First-principles data

Calculations on the reactant complex of the gas-phase protolysis Ti(N(CH3)2)3Cp + CH3OH → Ti(N(CH3)2)3(CH3O) + CpH (singlet state) with ωB97M-V//ωB97X-D3(BJ) (remark: not checked against measurements) yield an enthalpy minus the summed enthalpies of the isolated reactants, all at 298 K of -30.6 kJ/mol. Calculations on the product adduct of the vapor-phase abstraction step WCl5 + GeH3 → WCl4 + GeH3Cl (triplet spin state) with PBE0-D3(BJ)//ωB97X-D3(BJ) (remark: not checked against measurements; strong spin-orbit coupling is left out) yield an enthalpy minus the summed enthalpies of the isolated reactants, all at 298 K of -181.9 kJ/mol. Calculations on the reactant complex of the gas-phase ligand exchange Ir(EtCp)(CO)2 + AlCl3 → IrCl(CO)2 + Al(EtCp)Cl2 (singlet state) with r²SCAN-D4//ωB97X-D3(BJ) (remark: not checked against measurements) yield an enthalpy minus the summed enthalpies of the isolated reactants, all at 298 K of -125.8 kJ/mol. Calculations on the reactant complex of the gas-phase oxidative addition NbHCp2 + SiH2Cl2 → NbH(SiH2Cl)Cp2Cl (triplet spin state) with PBE0-D3(BJ)//ωB97X-D3(BJ) (remark: not checked against measurements) yield an enthalpy minus the summed enthalpies of the isolated reactants, all at 298 K of -22.6 kJ/mol. Calculations on the post-reaction complex of the gas-phase protolysis Ta(N(CH3)2)5 + CH3OH → Ta(N(CH3)2)4(CH3O) + HN(CH3)2 (singlet state) with PW6B95-D3(BJ)//ωB97X-D3(BJ) (remark: not checked against measurements) yield an enthalpy minus the summed enthalpies of the isolated reactants, all at 298 K of -112.2 kJ/mol. With PBE0-D3(BJ)//ωB97X-D3(BJ), we obtain for the pre-reactive complex of MoO2Br2 and HCOOH in their gas-phase addition to form MoO(HCOO)(OH)Br2 (singlet state) (remark: not checked against measurements) an enthalpy minus the summed enthalpies of the isolated reactants, all at 298 K of -43.8 kJ/mol. With PBE0-D3(BJ)//ωB97X-D3(BJ), we obtain for the reactant complex of the gas-phase abstraction NbH3Cp2 + NH2 → NbH2Cp2 + NH3 (in the doublet electronic state) (remark: not checked against measurements) an enthalpy minus the summed enthalpies of the isolated reactants, all at 298 K of -15.2 kJ/mol. With PW6B95-D3(BJ)//ωB97X-D3(BJ), we obtain for the reactant complex of the gas-phase insertion MoCp2Cl2 + SiF2 → Mo(SiClF2)Cp2Cl (singlet state) (remark: not checked against measurements) an enthalpy minus the summed enthalpies of the isolated reactants, all at 298 K of -75.8 kJ/mol. With PBE0-D3(BJ)//ωB97X-D3(BJ), we obtain for the reactant complex of the gas-phase protolysis WBr5 + CH3CH2OH → W(CH3CH2O)Br4 + HBr (doublet) (remark: not checked against measurements; strong spin-orbit coupling is left out) an enthalpy minus the summed enthalpies of the isolated reactants, all at 298 K of -73.6 kJ/mol. Calculations on the reactant complex of the gas-phase protolysis Co(EtCp)2 + HCOOH → Co(EtCp)(HCOO) + EtCpH (doublet; EtCpH: 1-ethylcyclopentadiene) with PW6B95-D3(BJ)//ωB97X-D3(BJ) (remark: not checked against measurements) yield an enthalpy minus the summed enthalpies of the isolated reactants, all at 298 K of -23.2 kJ/mol. With PW6B95-D3(BJ)//ωB97X-D3(BJ), we obtain for the reactant complex of the gas-phase protolysis NbBr5 + H2O2 → Nb(OOH)Br4 + HBr (singlet) (remark: not checked against measurements) an enthalpy minus the summed enthalpies of the isolated reactants, all at 298 K of -58.4 kJ/mol. With PBE0-D3(BJ)//ωB97X-D3(BJ), we obtain for an intermediate of the gas-phase ligand exchange TiF4 + Ga(CH3)3 → Ti(CH3)F3 + Ga(CH3)2F (singlet, with both the old and the new bonds) (remark: not checked against measurements) an enthalpy minus the summed enthalpies of the isolated reactants, all at 298 K of 2.5 kJ/mol. Calculations on the pre-reactive complex in the gas-phase insertion reaction of SiCl(CH3)3 with GeH2 to give CH3GeH2SiCl(CH3)CH3 (singlet state) with r²SCAN-D4//ωB97X-D3(BJ) (remark: not checked against measurements) yield an enthalpy minus the summed enthalpies of the isolated reactants, all at 298 K of -49.9 kJ/mol. With ωB97M-V//ωB97X-D3(BJ), we obtain for the reactant complex of the gas-phase abstraction Ta((CH3)3CN)(N(CH3)2)3 + OH → Ta(CH3C(CH2)(CH3)N)(N(CH3)2)3 + H2O (in the doublet electronic state) (remark: not checked against measurements) an enthalpy minus the summed enthalpies of the isolated reactants, all at 298 K of -209.0 kJ/mol. Calculations on the product-side complex in the gas-phase protolytic ligand exchange RuClF4 + HCl → RuCl2F3 + HF (total spin 3/2) with r²SCAN-D4//ωB97X-D3(BJ) (remark: not checked against measurements) yield an enthalpy minus the summed enthalpies of the isolated reactants, all at 298 K of -85.6 kJ/mol. With r²SCAN-D4//ωB97X-D3(BJ), we obtain for the product complex of the gas-phase protolysis MnCp2 + PH3 → Mn(PH2)Cp + CpH (sextet) (remark: not checked against measurements; a ground state's spin is unsure) an enthalpy minus the summed enthalpies of the isolated reactants, all at 298 K of 35.1 kJ/mol.